DFT-HSE06 predicts that a sheet of HfSnZr2O8 has a theoretical VBM–CBM gap of 4.41 eV.

DFT-PBEsol predicts that monoclinic InGaAl2Sb4 in Pm has an a-axis lattice constant of 7.625 Å, a b of 4.424 Å, a unit-cell parameter c of 7.636 Å, a density ρ of 4.956 g/cm^3, a mean nearest-neighbor separation of 2.677 Å and a conventional unit cell angle β of 109.3 degrees.

DFT-HSE06 predicts that trigonal Ba2SrTi3O9 in P-3m1 (remark: doubtful: it includes the strain energy of another functional's geometry) has an energy of mixing ΔE_mix (reference states: BaTiO3 and SrTiO3, both in space group Pm-3m) of 4.218 meV/atom.

DFT-PBEsol predicts that a neutral missing N atom (next to 6 Sc) in rhombohedral YSc2In2N5 in R3m (30-atom cell) has a theoretical max. energy gap near E_F of 0.616 eV and a theoretical highest occupied to lowest unoccupied eigenvalue gap of 0.000 eV.

DFT-r2SCAN predicts that hcp Re in P63/mmc has a DOS within ~0.2 eV of E_F of 0.737 states/eV per atom.

DFT-PBE predicts that rhombohedral Cd3HgZnTe5 in R3m has a theoretical minimum direct energy gap of 0.194 eV.

DFT (LDA) predicts that the (10-10) surface of MnFeTe2 in P-3m1 (3.5 Å film) has a DOS within ~0.2 eV of E_F of 1.398 states/eV per atom, a spin polarization near the Fermi level of -45.49 % and a largest on-site spin moment of 3.483 μB.

DFT-PBE predicts that a (10-10)-oriented trigonal AuCuSn2 surface in P-3m1 (14.9 Å film) has a mean nearest-neighbor separation of 2.692 Å, a z_max − z_min of the slab's atomic positions of 13.31 Å and a minimum atomic pair distance r_min of 2.640 Å.

DFT (LDA) gives a (010)-oriented orthorhombic InAlN2 surface in Pmc21 (17.4 Å film) an electron affinity of 4.55 eV.

SevenNet-0 (machine-learned potential) predicts that orthorhombic FeCoNi2B2 in Fmm2 has a wavenumber of the lowest-lying optical phonon at the Brillouin zone centre (negative if imaginary) of -240.4 1/cm.

PBE+D3(BJ) gives a 2D sheet of monoclinic Bi4Sb2Te9 in C2/m (1 layer) an electron affinity of 4.28 eV.

Experiment gives In2O3 (Ia-3) an electron affinity of 4.5 eV. DFT-PBEsol gives the (0001) surface of corundum-type In2O3 in R-3c (4.9 Å film) an electron affinity of 4.45 eV.